compound	space group	functional	total magnetic moment per atom [μ_B/atom]	observed
ScCo2Sn	Fm-3m	r2SCAN meta-GGA	0.00	saturation moment per atom = 0.255 μB (at 4.2 or 5 K)
CdI2-type VI2	-	r2SCAN+U+rVV10	0.00	-
SrBi2PuO8	Cmmm	r2SCAN meta-GGA	0.00	-
RbMnP2Se7	P1	r2SCAN+rVV10	0.36	-
CaMg14MnO16	Pmmm	r2SCAN+U	0.00	-
CoPdPt14	Amm2	r2SCAN meta-GGA	0.00	-
Hf3Fe7Co2	R-3m	r2SCAN meta-GGA	1.43	-
Li2YNpS4	P2/m	r2SCAN meta-GGA	0.00	-